{"compound": "Li6TeO6", "space_group": "R-3", "method": "B1WC", "calculated electronic band gap [eV]": 4.96}
{"compound": "PtFe6Ni7", "space_group": "P4/mmm, No. 123", "system": "external pressure of 1.5 GPa", "method": "BEEF-vdW", "remark": "doubtful: the average over energy may be far from the value at the Fermi level itself, and can even change the other way", "density of states within about 0.4 eV of the Fermi energy [states/eV per atom]": 0.861}
{"compound": "C10H10O4Te2", "space_group": "P-1", "method": "r2SCAN+D4+SOC", "me* [m₀]": 1.40}
{"compound": "calcium telluride", "space_group": "R-3m, No. 166", "method": "HSE06+D3(BJ)", "me* [m₀]": 0.76}
{"compound": "InGaSb2", "space_group": "P4/mmm", "system": "+3% uniaxial strain along [110]", "method": "DFT (LDA)", "density of states within about 0.2 eV of the Fermi energy [states/eV per atom]": 0.607, "Fermi velocity averaged over the Fermi surface [10⁵ m/s]": 8.396}
{"compound": "BaAgIn6", "space_group": "P4/mmm, No. 123", "method": "DFT-PBEsol", "bulk elastic modulus [GPa]": 46}
{"compound": "Fe3Ni2", "space_group": "P-3m1, No. 164", "method": "EAM (force field)", "wavenumber of the lowest-lying optical phonon at the Brillouin zone centre (negative if imaginary) [1/cm]": 125.0}
{"compound": "Rh3NiGa2", "space_group": "P-3m1", "system": "-3% uniaxial strain along [1-100], other dimensions held", "method": "DFT-PBEsol", "density of states within about 0.2 eV of the Fermi energy [states/eV per atom]": 0.951, "DOS spin polarization near EF [%]": -16.07, "maximum local spin moment [Bohr magnetons]": 0.350, "E_strain [meV atom⁻¹]": 15.12, "uniaxial tensile stress (negative in compression) [GPa]": -12.54}
{"compound": "Ti2MoGe6", "space_group": "C222, No. 21", "system": "(001) in-plane biaxial strain of -0.5%", "method": "DFT-r2SCAN", "density of states within about 0.2 eV of the Fermi energy [states/eV per atom]": 0.311, "E_strain [meV atom⁻¹]": 0.750, "half-trace of the in-plane stress tensor (compression negative) [GPa]": -1.623}
{"compound": "CuAgIrBr6", "space_group": "R3, No. 146", "system": "(0001) in-plane biaxial strain of +2.4%, no out-of-plane cell relaxation", "method": "rVV10", "remark": "doubtful: the smearing may have much effect on the result", "DOS spin polarization near EF [%]": -39.34, "maximum local spin moment [Bohr magnetons]": 0.292}
{"compound": "Sn2Ge2SeTe3", "space_group": "Cm, No. 8", "method": "PBE0", "calculated electronic band gap [eV]": 0.98}
{"compound": "Hf3Nb", "space_group": "Cmcm, No. 63", "method": "DFT (LDA)", "calculated electronic band gap [eV]": 0.00, "expt.": "Hf0.75Nb0.25 (alloy): band gap 0 eV (a metal, no gap)"}